crystal & space group & system & method & a-axis lattice constant [angstrom] & doped-site bond distance d$_{avg}$, averaged over the 8 nearest neighbours [angstrom] & atomic volume change ΔΩ/Ω$_0$ [%] \\
\hline
Heusler TiCo$_2$Al & Fm-3m & iridium substitutional on cobalt (IrCo), 1 out of 16 & PBEsol & 5.788 & 2.555 & 1.353 \\